Computed values

[r²SCAN] Mo in Im-3m, ordered alloy with Sc substituting for 1 of 16 Mo atoms, Mo15Sc (Pm-3m), neutral cell, [100] uniaxial tension with lateral and shear stresses relaxed: length of the most stretched Mo–Mo bond at 0% tensile strain = 3.203 Å, length of the most stretched Mo–Mo bond at 1% tensile strain = 3.239 Å, length of the most stretched Mo–Mo bond at 2.5% tensile strain = 3.292 Å, length of the most stretched Mo–Mo bond at 5% tensile strain = 3.382 Å, length of the most stretched Mo–Mo bond at 7.5% tensile strain = 3.475 Å, length of the most stretched Mo–Mo bond at 10% tensile strain = 3.568 Å